Computed values

At the DFT-r2SCAN level, phosphorus at the oxygen position in ZnGaInO4 in #10 (no cation disorder, O site with first shell of 3 In + 1 Zn at mean distance 2.12 Å, net spin moment 1 μB in charge state +4 and 0 μB in charge state +3) (remark: it has rearranged away from the named sites; one charge is never the lowest (negative U); an unsure charge correction; this method missed its lab check) shows a transition level ε(+3/+4) measured from the VBM of 0.89 eV and a transition level ε(+3/+4) measured down from the CBM of 0.90 eV.